Calculated properties

Formula, Symmetry, System, Theory, Remark, Result
IGZO, No. 10, "Ga monovacancy, row-wise ordering of Ga and Zn, pseudo-C1 defect with charge q = 0 and electron spin S = 1/2", r2SCAN on HSE06 geometries, the state is in doubt, net unpaired spin on all gallium atoms combined 0.00 electrons; net unpaired spin on all indium atoms combined 0.01 electrons; net unpaired spin on all oxygen atoms combined 0.97 electrons; net unpaired spin on all zinc atoms combined 0.02 electrons
beta-Ga2O3, C2/m, "interstitial O, charge -1, spin 1/2, about Ci symmetry", DFT-HSE06, this charge is never the stable one, net unpaired spin on all gallium atoms combined -0.03 electrons; net unpaired spin on all oxygen atoms combined 1.03 electrons
wurtzite GaN, P63mc, "Ni on Ga's site, charge -1, spin 1, about C1 symmetry", DFT-HSE06, -, net unpaired spin on all gallium atoms combined 0.03 electrons; net unpaired spin on all nitrogen atoms combined 0.24 electrons; net unpaired spin on all nickel atoms combined 1.73 electrons